- gas-phase dissociative ionization e⁻ + AlH(OSiMe3) → AlH⁺ + OSiMe3 + 2 e⁻: CCSD(T)//ωB97X-D3(BJ) (remark: not checked against measurements) reaction threshold energy from thermochemistry at 0 K 12.62 eV
- gas-phase dissociative attachment (e + Ru(C₆H₆) → C₆H₆ + Ru⁻): CCSD(T)//ωB97X-D3(BJ) (remark: not checked against measurements; some of this molecule's thresholds have a large triples correction; an atom's spin-orbit lowering may be too small) reaction threshold energy from thermochemistry at 0 K 1.02 eV
- the gas-phase ion-pair formation e⁻ + W(vinyl)F5 → WF5⁻ + C2H3⁺ + e⁻: ωB97M-V//ωB97X-D3(BJ) (remark: not checked against measurements; far from the other functionals) reaction threshold energy from thermochemistry at 0 K 8.39 eV
- the gas-phase dissociative ionization e⁻ + OsO3F → OsO3 + F⁺ + 2 e⁻: PBE0-D3(BJ)//ωB97X-D3(BJ) (remark: not checked against measurements) reaction threshold energy from thermochemistry at 0 K 20.20 eV
- gas-phase dissociative ionization e⁻ + In(Me-amd) → In⁺ + Me-amd + 2 e⁻, Me-amd: N,N'-dimethylacetamidinato: B2GP-PLYP-D3(BJ)//ωB97X-D3(BJ) (remark: not checked against measurements) reaction threshold energy from thermochemistry at 0 K 9.15 eV
- the gas-phase dissociative ionization e⁻ + SnCl4(PMe3) → SnCl4 + PMe3⁺ + 2 e⁻: r2SCAN-D4//ωB97X-D3(BJ) (remark: not checked against measurements) reaction threshold energy from thermochemistry at 0 K 8.49 eV
- gas-phase ion-pair formation e⁻ + InMe2(dmae) → InMe(dmae)⁺ + CH3⁻ + e⁻, dmae: 2-dimethylaminoethoxo: B2GP-PLYP-D3(BJ)//ωB97X-D3(BJ) (remark: not checked against measurements) reaction threshold energy from thermochemistry at 0 K 8.17 eV
- the gas-phase dissociative electron attachment e⁻ + TeF2 → TeF + F⁻: ωB97M-V//ωB97X-D3(BJ) (remark: not checked against measurements) reaction threshold energy from thermochemistry at 0 K 0.28 eV
- gas-phase ion-pair formation e⁻ + In(EtCp)Me2 → InMe2⁺ + EtCp⁻ + e⁻: r2SCAN-D4//ωB97X-D3(BJ) (remark: not checked against measurements) reaction threshold energy from thermochemistry at 0 K 6.69 eV
- appearance of Cl⁺ from gaseous SbCl₂(SH) under electron impact (co-products: SbCl(SH) + 2 e⁻): r2SCAN-D4//ωB97X-D3(BJ) (remark: not checked against measurements) reaction threshold energy from thermochemistry at 0 K 16.38 eV
- ionizing electron collision that splits a free PbCl molecule to give Cl + Pb⁺ + 2e: CCSD(T)//ωB97X-D3(BJ) (remark: not checked against measurements) reaction threshold energy from thermochemistry at 0 K 10.21 eV
- gas-phase ion-pair formation e⁻ + CH2NMe2 → MeN=CH2⁺ + CH3⁻ + e⁻, parent molecule: dimethylaminomethyl radical: B2GP-PLYP-D3(BJ)//ωB97X-D3(BJ) (remark: not checked against measurements) reaction threshold energy from thermochemistry at 0 K 9.84 eV
- the gas-phase ion-pair formation e⁻ + B(SH)3 → B(SH)2⁺ + SH⁻ + e⁻: B2GP-PLYP-D3(BJ)//ωB97X-D3(BJ) (remark: not checked against measurements) reaction threshold energy from thermochemistry at 0 K 8.97 eV
- the gas-phase dissociative electron attachment e⁻ + AlMe2F → AlMe2 + F⁻: CCSD(T)//ωB97X-D3(BJ) (remark: not checked against measurements) reaction threshold energy from thermochemistry at 0 K 3.62 eV
- the gas-phase dissociative electron attachment e⁻ + InMe(CF3) → In(CF3)⁻ + CH3: PBE0-D3(BJ)//ωB97X-D3(BJ) (remark: not checked against measurements) reaction threshold energy from thermochemistry at 0 K 0.18 eV
- the gas-phase dissociative ionization e⁻ + Hf(NMe2)2(OH) → Hf(NMe2)2⁺ + OH + 2 e⁻: r2SCAN-D4//ωB97X-D3(BJ) (remark: not checked against measurements) reaction threshold energy from thermochemistry at 0 K 11.16 eV
- gas-phase dissociative ionization e⁻ + Ga(tBu) → Ga + tBu⁺ + 2 e⁻: r2SCAN-D4//ωB97X-D3(BJ) (remark: not checked against measurements) reaction threshold energy from thermochemistry at 0 K 8.69 eV
- gas-phase electron-impact dissociative ionization e + ZrF₄(NH₃) → ZrF₃(NH₃)⁺ + F + 2e: ωB97M-V//ωB97X-D3(BJ) (remark: not checked against measurements) reaction threshold energy from thermochemistry at 0 K 12.74 eV
- dissociative electron capture by gaseous NbO₂ to give NbO + O⁻: PBE0-D3(BJ)//ωB97X-D3(BJ) (remark: not checked against measurements) reaction threshold energy from thermochemistry at 0 K 4.90 eV
- gas-phase dissociative ionization e⁻ + ZnMe(iPr) → ZnMe⁺ + iPr + 2 e⁻: CCSD(T)//ωB97X-D3(BJ) (remark: not checked against measurements) reaction threshold energy from thermochemistry at 0 K 10.08 eV
- OH⁻ + YI₂ fragmentation channel in DEA to gaseous YI₂(OH): ωB97M-V//ωB97X-D3(BJ) (remark: not checked against measurements) reaction threshold energy from thermochemistry at 0 K 3.97 eV
- dissociative electron capture by gaseous ScCl₂Br to give ScCl₂ + Br⁻: ωB97M-V//ωB97X-D3(BJ) (remark: not checked against measurements; unsure, as CCSD(T) disagrees) reaction threshold energy from thermochemistry at 0 K 1.11 eV
- gas-phase dissociative electron attachment e⁻ + Al(iPr) → Al⁻ + iPr: ωB97M-V//ωB97X-D3(BJ) (remark: not checked against measurements) reaction threshold energy from thermochemistry at 0 K 2.29 eV
- appearance of F⁺ from gaseous GaH₂F under electron impact (co-products: GaH₂ + 2 e⁻): ωB97M-V//ωB97X-D3(BJ) (remark: not checked against measurements) reaction threshold energy from thermochemistry at 0 K 23.08 eV
- gas-phase ion-pair formation e⁻ + HCOOMe → CH2OCHO⁺ + H⁻ + e⁻, parent molecule: methyl formate: CCSD(T)//ωB97X-D3(BJ) (remark: not checked against measurements) reaction threshold energy from thermochemistry at 0 K 11.26 eV
- gas-phase ion-pair formation e⁻ + CF3COF → CF3⁺ + FCO⁻ (much stretched) + e⁻, parent molecule: trifluoroacetyl fluoride: ωB97M-V//ωB97X-D3(BJ) (remark: not checked against measurements) reaction threshold energy from thermochemistry at 0 K 10.43 eV
- the gas-phase dissociative electron attachment e⁻ + Co(iPr-amd) → Co + iPr-amd⁻, iPr-amd: N,N'-diisopropylacetamidinato: PBE0-D3(BJ)//ωB97X-D3(BJ) (remark: not checked against measurements) reaction threshold energy from thermochemistry at 0 K 1.21 eV
- gas-phase dissociative ionization e⁻ + CuCl(CNMe) → CuCl⁺ + CNMe + 2 e⁻, CNMe: methyl isocyanide: B2GP-PLYP-D3(BJ)//ωB97X-D3(BJ) (remark: not checked against measurements) reaction threshold energy from thermochemistry at 0 K 12.54 eV
- electron-induced heterolytic cleavage of gas-phase Os(OH) into the Os cation and the OH anion: PBE0-D3(BJ)//ωB97X-D3(BJ) (remark: not checked against measurements; includes a large, rough spin-orbit shift) reaction threshold energy from thermochemistry at 0 K 10.32 eV
- dissociative electron capture by gaseous AlCl(OH)₂ to give Al(OH)₂ + Cl⁻: PBE0-D3(BJ)//ωB97X-D3(BJ) (remark: not checked against measurements) reaction threshold energy from thermochemistry at 0 K 1.44 eV
- the gas-phase ion-pair formation e⁻ + IrO2I2 → IrO2I⁺ + I⁻ + e⁻: ωB97M-V//ωB97X-D3(BJ) (remark: not checked against measurements) reaction threshold energy from thermochemistry at 0 K 7.28 eV
- gas-phase dissociative electron attachment e⁻ + TiH(NHMe)3 → Ti(NHMe)3⁻ + H: r2SCAN-D4//ωB97X-D3(BJ) (remark: not checked against measurements; a ground state's spin is unsure) reaction threshold energy from thermochemistry at 0 K 2.95 eV